Calculated properties

CdCl2 (R-3m), sheet, 1 layer | DFT-r2SCAN (remark: doubtful: it includes the strain energy of another functional's geometry) | formation energy per atom: -1.36 eV per atom
Ta2HfV2C5 (Immm) | PET-OMAD-S (machine-learned potential) | formation energy per atom: -0.66 eV per atom
Ti2N2O (Cc) | DFT-r2SCAN | formation energy per atom: -2.13 eV per atom
Al2GaScSiO8 (Cm) | DFT-PBEsol (remark: doubtful: it includes the strain energy of another functional's geometry) | formation energy per atom: -2.74 eV per atom